First-principles data

Formula, Symmetry, System, Method, Remark, Result
amorphous oxide with a metal composition of In:Ga:Zn = 10:1:1, -, "In atom (bonded to 6 O; to 4 O without the defect; 3.44 Å from the defect) at an O vacancy (charge +2; the missing O was bonded to 3 In; nearest metals In at 1.7 Å, In at 2.3 Å, In at 2.4 Å, In at 3.1 Å and In at 3.3 Å)", LAK on r2SCAN geometries, "such values missed their lab check, which had only other elements; a learned potential made the glass; includes a lasting rearrangement of the glass", ¹¹⁵In quadrupole coupling C_Q (eQV_zz/h) -262 MHz
iridium monosilicide (IrSi), Pnma, "suspended 0.58 nm diameter [010]-oriented nanowire, 6 atoms per repeat, as Ir3Si3, 300 K, current along the wire", PBEsol + non-self-consistent spin-orbit coupling on rescaled r2SCAN geometries, "not checked against measurements; its moments gain little, and may vanish with more k-points; run without spin, though it may be magnetic", G_ball (ΔEF = -0.2 eV) 2.16 G₀; G_ball (ΔEF = -0.1 eV) 2.07 G₀; G_ball (ΔEF = +0.1 eV) 2.88 G₀; G_ball (ΔEF = +0.2 eV) 3.04 G₀